At the r2SCAN meta-GGA level, the (10-12) face of hexagonal BaLa3LuSi3O13 (No. 173) shows a γ_surf of 1.07 J m-2. At the r2SCAN+rVV10 level, hexagonal W15Te6Se10S14 (No. 174) (gap: HSE06, wavelength: 589, thickness: 500) shows a theoretical Kane energy at the minimum direct band gap of 0.00 eV.